## scandium vanadate (space group P2/c), ε_[010] = -2.4%, uniaxial
GGA-PBEsol results
lowest optical phonon at the zone centre (negative if imaginary): 140.9 cm⁻¹
mean electronic relative permittivity: 6.797
long-wavelength refractive index (mean over directions): 2.607

## lithium hexafluoroniobate (space group C2/m)
GGA-PBEsol results
volume: 15 Å³/atom

## CMgScY2 (space group P4/mmm)
r2SCAN meta-GGA results
lattice constant a: 5.041 Å
lattice constant c: 4.533 Å
density: 3.734 g/cm³
mean distance to the nearest neighbour: 2.593 Å

## RbAgCaH4 (space group I4mm)
PET-MAD-S 1.6 (machine-learned potential) results
lowest optical phonon at the zone centre (negative if imaginary): -527.8 cm⁻¹

## CuSr (space group R-3m), ε_[0001] = -2%, uniaxial
GGA-PBEsol results
lowest optical phonon at the zone centre (negative if imaginary): 73.43 cm⁻¹

## Al2As6Ga3Tl (space group P3m1)
GGA-PBEsol results
elastic constant C44: 28.48 GPa
Poisson's ratio (Hill average): 0.273
longitudinal speed of sound in a polycrystal: 4.554 km/s
transverse speed of sound in a polycrystal: 2.546 km/s
elastic Debye temperature: 293.1 K

## Nb2PdSi2 (space group Immm), ε_[100] = -1.5%, uniaxial
GGA-PBEsol results
calculated band gap: 0.0 eV

## SSe7TiZr3 (space group P3m1), (0001) plane strained biaxially by +1%, remaining dimensions unchanged
TASK results
calculated smallest direct gap: 0.720 eV

## Pd3W (space group P63/mmc)
BEEF-vdW results
remark: without LO-TO splitting
highest zone-center phonon frequency: 226 cm-1

## CeAgO (space group P4/nmm)
HSE06 hybrid DFT results
density of states within about 0.2 eV of the Fermi level: 0.163 states/eV per atom
spin polarisation near the Fermi level: 42.07 %
largest spin moment on one atom: 0.906 μB

## CoF6Sr (space group R-3m), ε_[1-100] = +1.5%, uniaxial
r2SCAN meta-GGA results
lattice constant c: 6.854 Å
density: 4.271 g/cm³
mean distance to the nearest neighbour: 1.944 Å
shortest distance from F to its first shell of neighbours: 1.845 Å
longest distance from F to its first shell of neighbours: 1.847 Å
mean transverse strain: -0.491 %

## LiPd2Pt (space group P4/mmm)
HSEsol results
elastic Debye temperature: 299.4 K

## Ca3Cu2 (space group Immm)
GGA-PBEsol results
volume: 26 Å³/atom

## Al2MoTi (space group P4/mmm)
TM results
density of states within about 0.2 eV of the Fermi level: 0.602 states/eV per atom
mean Fermi velocity: 3.932 10⁵ m/s

## Ba2LaTaO6 (space group P21/c)
MACE-MPA-0+D3(BJ) (machine-learned potential) results
formation energy: -3.3 eV/atom

## HfZrSeTe3 (space group Cm)
DFT-LDA results
density of states within about 0.4 eV of the Fermi level: 0.261 states/eV per atom